Computed values

Within transition-state theory on HSE06-D3(BJ)//r²SCAN+rVV10, the reaction O-H* + Hf(NMe2)4 → O-Hf(NMe2)3* + HNMe2 (Hf(NMe2)4 = tetrakis(dimethylamido)hafnium) at a full inhibitor layer of bis(dimethylamino)dimethylsilane (bound by SiMe2(NMe2)2 + H* → SiC4H12N* + C2H7N; 2.1 per nm²), less one molecule per cell, on amorphous SiO₂ with 4.1 OH/nm² (1.45 nm² slab cell, gas phase at 10 Pa) (remark: not checked against measurements; one patch of a glass that a learned potential made; the reference layer relaxed to a lower form; the slab has a lower form; with estimated vibrations) is found to have an Arrhenius activation energy for product desorption into the gas phase at 250 °C of 0.41 eV and a log10 of the first-order rate constant for desorption of the gaseous product in s⁻¹ at 250 °C of 12.9. The reaction Si-H* + HfCl4 → Si-Cl* + HfHCl3 on (0001) face of beta-Si₃N₄ carrying 6.0 silicon-hydrogen bonds and 6.0 NH groups per square nanometre (1.50 nm² slab cell, gas phase at 10 Pa) was studied in transition-state theory on optB88-vdW//r²SCAN+rVV10 (remark: not checked against measurements), where its Arrhenius activation energy for product desorption into the gas phase at 250 °C equals 0.62 eV and its log10 of the first-order rate constant for desorption of the gaseous product in s⁻¹ at 250 °C equals 11.5.